Simulation summary

## gaseous Cr(C9H21OSi)4 (C9H21OSi has SMILES CC(C)(C)[Si](C)([O-])C(C)(C)C), from the crystal with space group C2/c, 2 formula units per primitive cell, an ordered model of a disordered crystal
r2SCAN on an unrelaxed geometry taken from a crystal results
relative energy of S = 0, referenced to S = 1: 153 kJ mol⁻¹
relative energy of S = 2, referenced to S = 1: 312 kJ mol⁻¹